Calculated properties

Calculations on BeIn2O4 (Pnma) (no spin) with r2SCAN+U yield a volume of 11.3 Å³ per atom.